Calculated properties

* otherwise clean Ge(001)-2×1, strained by −1.5% in its plane, reaction SiH2Cl* → SiHCl* + H* (decomposition of an adsorbed fragment; the group's H moves to a surface Ge atom that is three or more bonds from its site, and its Si atom bonds to a surface Ge atom that is two bonds from its site) at the two atoms of one dimer (Ge-SiH2Cl and Ge-Cl), 2.48 nm² cell: rev-vdW-DF2//r2SCAN+rVV10 (remark: not checked against measurements; a state with two lone dangling bonds may have a lower, spin-polarized form; other bonds change too; the reference surface relaxed to a lower form; the surface rearranged as it relaxed) reaction energy 0.66 eV
* clean Si(001)-2×1, reaction Al (adatom) + Si (top layer) → Al (top layer) + Si (adatom) (an adatom's exchange into the top layer), 2.36 nm² cell: r2SCAN+rVV10 (remark: not checked against measurements; its electronic state is in doubt) reaction energy 0.40 eV
* hydroxylated α-Al$_{2}$O$_{3}$(0001) surface (15.3 bridging OH nm⁻²), reaction O-H* + (O)2HfCl2* → (O)3HfCl* + HCl (later ligand exchange; following O-H* + HfCl4 → O-HfCl3* + HCl and then O-H* + O-HfCl3* → (O)2HfCl2* + HCl; the grafted Hf is bonded to two O and one OH of the surface), 1.37 nm² supercell: RPBE//r2SCAN+rVV10 (remark: not checked against measurements; may be largely strain) reaction energy with products at infinite separation 1.66 eV, energy of reaction to the adsorbed products (desorption not included) 1.55 eV, desorption energy of the gaseous product 0.11 eV
* reaction Zr(CH3)2Cp2* → Zr(CH2)(CH3)Cp2* + H* on Al-terminated D023-ZrAl3(110): RPBE//rev-vdW-DF2 (remark: this method puts whole depositions too far uphill) reaction energy at infinite separation of the adsorbed species -0.45 eV
* La$_{2}$Hf$_{2}$O$_{7}$ in the amorphous state, reaction La-O + HF → La-F + H-O of one molecule with one La-O bond, one typical site with d(La–O) = 2.4 Å, CN(attacked La) = 7 O, CN(leaving O) = 1 Hf + 2 La, angles at O = 100° and 106° to this bond: PBE0-D3(BJ) on r2SCAN+rVV10 geometries (remark: the same calculation in r2SCAN+rVV10 missed its lab check on reaction energies; a learned potential made the glass; other bonds change too; the search is unsure in glasses with a metal; the molecule falls apart with no barrier; the attacked bond doesn't fully break) Δ$_{r}$E relative to the infinitely separated molecule and glass, negative if exoergic -1.23 eV
* the reaction cyclo[C(CH3)(NCH3)N(CH3)SiH]* → SiHC(CH3)(NCH3)2* on Ni/Si-terminated NiSi(010) (axes b < a < c): r2SCAN+rVV10//rev-vdW-DF2 (remark: not checked against measurements) reaction energy at infinite separation of the adsorbed species -0.20 eV
* otherwise Cl-covered Si(001)-2×1, reaction F* + H* → HF(g) (recombinative desorption) at the two atoms of one dimer (Si-F and Ge-H), 2.36 nm² cell: HSE06-D3(BJ)//r2SCAN+rVV10 with a ωB97M-V cluster correction (remark: not checked against measurements) reaction energy ΔE with the products at infinite separation 2.84 eV, ΔE$_{r}$ to the adsorbed state, before desorption 2.42 eV, desorption energy of the gas-phase product 0.43 eV
* otherwise clean GaSb(110) surface, reaction C2H5* → H* + C2H4(g) (β-hydride elimination; the group's β H atom goes to a surface Sb atom that is three or more bonds from its site) at two bonded surface atoms (Ga-C2H5 and bare Sb), 1.58 nm² supercell: r2SCAN+rVV10 (remark: not checked against measurements) reaction energy with products at infinite separation 2.10 eV, energy change of reaction to the separated products at the most favorable site identified 1.51 eV, energy of reaction to the adsorbed products (desorption not included) 1.75 eV, desorption energy of the gaseous product 0.35 eV
* reaction Ru(EtCp)* → Ru(cyclo[C(CH2CH2)CHCHCHCH])* + H* on Al/Ru-terminated RuAl(110): RPBE//rev-vdW-DF2 (remark: this method puts whole depositions too far uphill) reaction energy at infinite separation of the adsorbed species 0.46 eV
* silicon (100) surface in the 2×1 reconstruction with one fluorine atom at each end of every dimer, etch step (*Si)2(*SiF)SiF → the surface without it + SiF2(g) (SiF2 leaving, with its neighbour's F; biaxially strained by +2%), cell area 1.23 nm²: r2SCAN+rVV10 (remark: this method missed its lab check on desorption; for the first to leave a perfect terrace) reaction energy ΔE with the products at infinite separation 5.20 eV, desorption energy of the gas-phase product 0.44 eV
* α-cristobalite SiO$_{2}$(101) surface with a single-silanol density of 4.9 nm⁻², reaction O-Co(EtCp)* + H2O → O-Co(OH)* + EtCpH (co-reactant's ligand exchange; following O-H* + Co(EtCp)2 → O-Co(EtCp)* + EtCpH; the grafted Co is bonded to one O and one OH of the surface), 1.63 nm² supercell: rev-vdW-DF2//r2SCAN+rVV10 (remark: not checked against measurements) ΔE$_{rxn}$ from the separated reactants to the separated products 0.77 eV, E$_{rxn}$ with the gaseous product still adsorbed, relative to the separated reactants -0.34 eV, desorption energy of the gaseous product 1.12 eV
* CCCHCO(a) → CHCC(a) + CO(a) on the rhodium (100) surface: r2SCAN+rVV10//rev-vdW-DF2 (remark: not checked against measurements) reaction energy at infinite separation of the adsorbed species -0.46 eV